GGA-PBEsol run on Rb2LaBiTe4 in P2/m, on the lattice of Cs2LaBiTe4 (remark: without LO-TO splitting) finished: highest optical phonon frequency at Γ = 135 1/cm
GFN1-xTB (tight binding) run on Zr2SeS in Imma (remark: doubtful: it relaxed to a cell whose proportions differ from the given one's by over 8%; without LO-TO splitting) finished: highest optical phonon frequency at Γ = 194 1/cm
HSE06 run on Li5 Mn1 in No. 65 (remark: not the ground state; doubtful: it relaxed to a cell whose proportions differ from the given one's by over 8%; without LO-TO splitting) finished: highest optical phonon frequency at Γ = 354 1/cm
GGA-PBEsol run on MgZn3S2Se2 in Fmm2 (remark: without LO-TO splitting) finished: highest optical phonon frequency at Γ = 338 1/cm
PET-MAD-S 1.6 (machine-learned potential) run on AgBiF4 in I41/amd (remark: without LO-TO splitting) finished: highest optical phonon frequency at Γ = 420 1/cm
SevenNet-0 (machine-learned potential) run on Zr2Pt2GeSn in R3m (remark: without LO-TO splitting) finished: highest optical phonon frequency at Γ = 177 1/cm
r²SCAN run on Cd1 Hg1 S1 Te1 in No. 160, -1.2% biaxial strain in the (10-10) plane (remark: without LO-TO splitting) finished: highest optical phonon frequency at Γ = 286 1/cm
HSE06 run on Ga2 In1 Sr1 Zn1 in No. 44 (remark: without LO-TO splitting) finished: highest optical phonon frequency at Γ = 218 1/cm
r²SCAN run on Cs1 In2 in No. 74 (remark: without LO-TO splitting) finished: highest optical phonon frequency at Γ = 106 1/cm
GGA-PBEsol run on Hf1 O6 Sn2 in No. 162, +2.4% uniaxial strain along [0001], other dimensions held (remark: without LO-TO splitting) finished: highest optical phonon frequency at Γ = 682 1/cm
r²SCAN run on Nb1 Ni8 V3 in No. 71, -0.5% biaxial strain in the (001) plane (remark: without LO-TO splitting) finished: highest optical phonon frequency at Γ = 291 1/cm
MACE-MPA-0 (machine-learned potential) run on V2MoRe in F-43m, on the lattice of V2MoCr (remark: without LO-TO splitting) finished: highest optical phonon frequency at Γ = 326 1/cm